{"formula": "HO–Si–NH–Si–OH dimers", "xc": "DFT-PBE", "combined strain and steric hindrance energy [eV per dimer]": -0.36}
{"formula": "F–Si(O)–O–Si–NH₂ dimer under +2% strain", "xc": "DFT-PBE", "combined strain and steric hindrance energy [eV per dimer]": 0.14, "electron removal energy [eV]": 5.18}
{"formula": "+0.5% strained Si surface made up of H-Si-Si-Br dimers", "xc": "DFT-PBE", "combined strain and steric hindrance energy [eV per dimer]": 0.00, "electron removal energy [eV]": 5.21}
{"formula": "NH-bridged dimer F–Si(NH)–NH–Si–OCH₃", "xc": "DFT-PBE", "combined strain and steric hindrance energy [eV per dimer]": 0.75, "electron removal energy [eV]": 4.03}
{"formula": "H2N–Si(NH)–Si–PH2 dimers at +2% strain", "xc": "DFT-PBE", "combined strain and steric hindrance energy [eV per dimer]": 0.79, "electron removal energy [eV]": 3.82}
{"formula": "H–Si–Si(O)(O)–H dimers at −0.5% strain", "xc": "DFT-PBE", "combined strain and steric hindrance energy [eV per dimer]": 0.94, "electron removal energy [eV]": 4.47}
{"formula": "F–Si–O–Si(O)–H dimers at −1% strain", "xc": "DFT-PBE", "combined strain and steric hindrance energy [eV per dimer]": 0.79, "electron removal energy [eV]": 5.53}
{"formula": "H₂N-Si-Si-F surface dimer (ε = +1.5%)", "xc": "DFT-PBE", "combined strain and steric hindrance energy [eV per dimer]": 0.14, "electron removal energy [eV]": 4.61}
{"formula": "H–Si(O)–Si–OCH3 dimers at +0.5% strain", "xc": "DFT-PBE", "combined strain and steric hindrance energy [eV per dimer]": 1.19, "electron removal energy [eV]": 4.55}
{"formula": "surface of NC–Si–NH–Si(O)–PH₂ dimers subjected to a strain of −1%", "xc": "DFT-PBE", "combined strain and steric hindrance energy [eV per dimer]": 1.35, "electron removal energy [eV]": 5.70}
{"formula": "surface with H–Si(O)–S–Si–Cl dimers subjected to +2% strain", "xc": "DFT-PBE", "combined strain and steric hindrance energy [eV per dimer]": 1.06, "electron removal energy [eV]": 5.39}
{"formula": "H3CO–Si–O–Si(O)(O)–Br dimers at +1% strain", "xc": "DFT-PBE", "combined strain and steric hindrance energy [eV per dimer]": 0.59, "electron removal energy [eV]": 4.59}
{"formula": "F–Si(O)(O)–CH₂–Si–OH dimers under +0.5% strain", "xc": "DFT-PBE", "combined strain and steric hindrance energy [eV per dimer]": 0.40, "electron removal energy [eV]": 4.49}
{"formula": "H₃CO–Si–O–Si–SH surface dimer", "xc": "DFT-PBE", "combined strain and steric hindrance energy [eV per dimer]": 0.09}
{"formula": "HO–Si–Si(NH)–F surface dimer", "xc": "DFT-PBE", "combined strain and steric hindrance energy [eV per dimer]": 0.95}
{"formula": "F–Si–Si(O)–H dimer under −0.5% strain", "xc": "DFT-PBE", "combined strain and steric hindrance energy [eV per dimer]": 1.26, "electron removal energy [eV]": 5.61}